First-principles data

- low-density a-InGaZnO4 (ρ = 5.24 g/cm³), O atom (bonded to 2 In and 1 Zn at 2.00 to 2.08 Å), quenched structure 8, no defects: HSE06 on r2SCAN geometries (remark: such values missed their lab check; a learned potential made the glass) NQCC C_Q for ¹⁷O 6.24 MHz
- amorphous InGaZnO_x (In/Ga/Zn molar ratio 3/1/2), O atom (bonded to 1 In, 1 Ga and 2 Zn; 2.37 Å from the defect) at an O vacancy (charge 0; the missing O was bonded to 3 In and 1 Zn; nearest metals Zn at 1.6 Å, In at 1.9 Å, In at 2.5 Å, In at 2.9 Å and In at 3.1 Å): r²SCAN (remark: such values missed their lab check; a learned potential made the glass; it may ionize in a larger cell) NQCC C_Q for ¹⁷O 2.61 MHz, ηQ 0.88
- amorphous InGaZnO_x (In/Ga/Zn molar ratio 2/3/1), O atom (bonded to 2 In and 2 Ga; 2.71 Å from the defect) at an O vacancy (charge +2; the missing O was bonded to 1 In and 2 Ga; nearest metals In at 2.2 Å, Ga at 2.2 Å, Ga at 2.3 Å, In at 3.4 Å and Zn at 3.4 Å): LAK on r2SCAN geometries (remark: such values missed their lab check; a learned potential made the glass) NQCC C_Q for ¹⁷O 3.81 MHz
- amorphous InGaZnO_x (In/Ga/Zn molar ratio 1/2/1), O atom (bonded to 1 In, 1 Ga and 1 Zn; 2.84 Å from the defect) at an O vacancy holding two H (charge +2; as one H on metal and a hydroxyl; the missing O was bonded to 1 In, 2 Ga and 1 Zn; nearest metals Ga at 1.7 Å, Ga at 2.2 Å, In at 2.4 Å, Zn at 2.5 Å and Zn at 3.6 Å): r²SCAN (remark: such values missed their lab check; a learned potential made the glass) NQCC C_Q for ¹⁷O 4.95 MHz, ηQ 0.44
- amorphous InGaZnO_x (In/Ga/Zn molar ratio 2/1/1), O atom (bonded to 2 In and 1 Ga; 3.01 Å from the defect) at an O vacancy (charge 0; the missing O was bonded to 2 In and 2 Zn; nearest metals Zn at 1.6 Å, Zn at 1.9 Å, In at 2.1 Å, In at 2.5 Å and Ga at 3.4 Å): LAK on r2SCAN geometries (remark: such values missed their lab check; a learned potential made the glass) NQCC C_Q for ¹⁷O 4.26 MHz
- amorphous In2O3, O atom (neighbours In at 2.05 Å (which has 4 O), In at 2.12 Å (6 O), In at 2.20 Å (5 O); 2.12 Å from the defect) at an O vacancy (charge +2; the missing O was bonded to 4 In; nearest metals In at 2.2 Å, In at 2.5 Å, In at 2.9 Å, In at 3.0 Å and In at 3.6 Å): LAK on r2SCAN geometries (remark: such values missed their lab check; a learned potential made the glass) NQCC C_Q for ¹⁷O -2.31 MHz, ηQ 0.47
- amorphous oxide of In and Ga in the atomic ratio 1:1, O atom (bonded to 2 In and 1 Ga; 3.16 Å from the defect) at an O vacancy holding one H (charge +1; as H on metal; the missing O was bonded to 3 In; nearest metals In at 2.0 Å, In at 2.2 Å, In at 2.5 Å, Ga at 3.4 Å and In at 3.4 Å): HSE06 on r2SCAN geometries (remark: such values missed their lab check; a learned potential made the glass; the sign means little, as η is near 1) NQCC C_Q for ¹⁷O 5.24 MHz
- amorphous oxide of In and Ga in the atomic ratio 1:5, O atom (bonded to 1 In and 2 Ga; to 2 In and 2 Ga without the defect; 2.44 Å from the defect) at an O vacancy holding two H (charge +2; as one H on metal and a hydroxyl; the missing O was bonded to 1 In and 3 Ga; nearest metals Ga at 1.9 Å, Ga at 2.2 Å, Ga at 2.3 Å, In at 2.5 Å and Ga at 3.6 Å): HSE06 on r2SCAN geometries (remark: such values missed their lab check; a learned potential made the glass) NQCC C_Q for ¹⁷O 3.51 MHz
- amorphous InGaZnO_x (In/Ga/Zn molar ratio 3/2/1), O atom (bonded to 1 In, 1 Ga and 1 Zn; 3.27 Å from the defect) at interstitial H (charge -1; as a hydroxyl; nearest metals Zn at 2.5 Å, Ga at 2.5 Å, In at 2.7 Å, In at 2.8 Å and Ga at 3.0 Å): LAK on r2SCAN geometries (remark: such values missed their lab check; a learned potential made the glass; metals trap two of the electrons, and in HSE06 such forms are almost never as stable as charge +1) NQCC C_Q for ¹⁷O 4.21 MHz
- amorphous In-Ga-Zn oxide (In:Ga:Zn = 5:1:3), O atom (bonded to 3 In; 3.50 Å from the defect) at an O vacancy (charge +2; the missing O was bonded to 4 In; nearest metals In at 2.1 Å, In at 2.4 Å, In at 2.5 Å, In at 2.6 Å and Zn at 3.7 Å): HSE06 on r2SCAN geometries (remark: such values missed their lab check; a learned potential made the glass) NQCC C_Q for ¹⁷O 6.29 MHz
- amorphous In-Ga oxide (In:Ga = 3:1), O atom (bonded to 1 In and 2 Ga; 1.32 Å from the defect) at interstitial H (charge -1; as a hydroxyl; nearest metals Ga at 2.5 Å, Ga at 2.5 Å, In at 2.5 Å, In at 2.6 Å and In at 2.7 Å): LAK on r2SCAN geometries (remark: such values missed their lab check; a learned potential made the glass; metals trap two of the electrons, and in HSE06 such forms are almost never as stable as charge +1) NQCC C_Q for ¹⁷O -3.13 MHz
- amorphous oxide of In and Zn in the atomic ratio 1:1, O atom (bonded to 3 In and 1 Zn at 2.10 to 2.28 Å) (the higher in coupling of 2 such), quenched structure 1, no defects: LAK on r2SCAN geometries (remark: such values missed their lab check; a learned potential made the glass) NQCC C_Q for ¹⁷O -2.00 MHz
- amorphous InGaZnO_x (In/Ga/Zn molar ratio 1/3/6), O atom (bonded to 2 In and 2 Zn; to 2 In and 1 Zn without the defect; 3.47 Å from the defect) at interstitial H (charge +1; as a hydroxyl; nearest metals Ga at 2.3 Å, Zn at 2.5 Å, In at 2.6 Å, In at 2.9 Å and Ga at 2.9 Å): LAK on r2SCAN geometries (remark: such values missed their lab check; a learned potential made the glass) NQCC C_Q for ¹⁷O -2.65 MHz
- amorphous In-Ga-Zn oxide (In:Ga:Zn = 1:1:2), O atom (bonded to 4 Zn; 3.57 Å from the defect) at an O vacancy holding one H (charge -1; as H on metal; the missing O was bonded to 2 In and 2 Zn; nearest metals In at 1.7 Å, Zn at 1.9 Å, Zn at 2.0 Å, Zn at 2.6 Å and Zn at 3.3 Å): LAK on r2SCAN geometries (remark: such values missed their lab check; a learned potential made the glass; it may ionize in a larger cell; metals trap two of the electrons, and in HSE06 such forms are almost never as stable as charge +1; includes a lasting rearrangement of the glass) NQCC C_Q for ¹⁷O 3.38 MHz
- amorphous InGaZnO_x (In/Ga/Zn molar ratio 4/2/3), O atom (bonded to 1 Ga and 2 Zn; 2.40 Å from the defect) at interstitial H (charge -1; as a hydroxyl; nearest metals Zn at 2.4 Å, Zn at 2.4 Å, Ga at 2.5 Å, Zn at 2.6 Å and Ga at 2.8 Å): r²SCAN (remark: such values missed their lab check; a learned potential made the glass; it may ionize in a larger cell; metals trap two of the electrons, and in HSE06 such forms are almost never as stable as charge +1) NQCC C_Q for ¹⁷O 5.84 MHz, ηQ 0.42
- amorphous Ga-Zn oxide (Ga:Zn = 2:1), O atom (bonded to 2 Ga and 1 Zn; 3.24 Å from the defect) at an O vacancy holding one H (charge -1; as H on metal; the missing O was bonded to 3 Ga; nearest metals Ga at 1.4 Å, Ga at 1.6 Å, Ga at 2.2 Å, Ga at 3.4 Å and Zn at 3.4 Å): r²SCAN (remark: such values missed their lab check; a learned potential made the glass; metals trap two of the electrons, and in HSE06 such forms are almost never as stable as charge +1) NQCC C_Q for ¹⁷O 5.62 MHz, ηQ 0.63
- amorphous oxide of In and Zn in the atomic ratio 1:3, O atom (bonded to 4 Zn; 3.35 Å from the defect) at an O vacancy holding one H (charge +1; as H on metal; the missing O was bonded to 1 In and 3 Zn; nearest metals Zn at 1.7 Å, In at 2.1 Å, Zn at 2.2 Å, Zn at 2.5 Å and Zn at 3.1 Å): r²SCAN (remark: such values missed their lab check; a learned potential made the glass) NQCC C_Q for ¹⁷O -2.22 MHz, ηQ 0.35
- amorphous Ga-Zn oxide (Ga:Zn = 1:5), O atom (bonded to 1 Ga and 2 Zn; 3.45 Å from the defect) at an O vacancy holding one H (charge +1; as H on metal; the missing O was bonded to 4 Zn; nearest metals Zn at 1.7 Å, Zn at 2.1 Å, Zn at 2.7 Å, Zn at 2.7 Å and Ga at 3.2 Å): r²SCAN (remark: such values missed their lab check; a learned potential made the glass) NQCC C_Q for ¹⁷O 4.84 MHz, ηQ 0.65
- amorphous In-Ga-Zn oxide (In:Ga:Zn = 2:1:2), O atom (bonded to 2 In and 1 Zn; 2.96 Å from the defect) at an O vacancy holding two H (charge 0; as two H on metals; the missing O was bonded to 2 In and 2 Zn; nearest metals In at 2.2 Å, In at 2.2 Å, Zn at 2.6 Å, Zn at 3.1 Å and In at 3.7 Å): r²SCAN (remark: such values missed their lab check; a learned potential made the glass) NQCC C_Q for ¹⁷O 5.68 MHz, ηQ 0.34
- amorphous InGaZnO_x (In/Ga/Zn molar ratio 2/2/1), O atom (bonded to 2 Ga and 1 Zn at 1.85 to 2.13 Å), quenched structure 5, no defects: r²SCAN (remark: such values missed their lab check; a learned potential made the glass) NQCC C_Q for ¹⁷O 5.40 MHz, ηQ 0.75